compound  space group  case  theory  remark  result
FeTaTeSe₂  #6  -  DFT-LDA  not the ground state; doubtful: it includes the strain energy of another functional's geometry  enthalpy of mixing ΔH_mix from the P21/m end members FeTaTe₃ and FeTaSe₃ 27.07 meV per atom
TaTe₂H  #160  -  RPA@r²SCAN  -  ΔEf -0.5 eV atom⁻¹
InAl4N3As2  R3m  -  vdW-DF2  -  DOS within ~0.2 eV of EF 0.112 states/eV per atom
Mg₃ZrRh₄  #123  -  r²SCAN+rVV10  -  calculated electronic band gap 0.0 eV
VNb₄  #12  -  HSEsol  doubtful: it relaxed to a cell whose proportions differ from the given one's by over 8%  V/N 17 Å^3/atom
CuPdIn  #12  on the lattice of PtPdIn  DFT (r2SCAN)  -  electron-phonon mass enhancement parameter λ 0.526; electron mean free path λ (300 K) 7.778 nm
Y₂IrAuC  #123  -  DFT (PBEsol)  -  lowest Γ-point phonon frequency excluding acoustic modes (imaginary reported as negative) 14.48 cm^-1
PoAlGaO₄  #119  -  r²SCAN+D4  without LO-TO splitting  ω_max(Γ) 823 cm^-1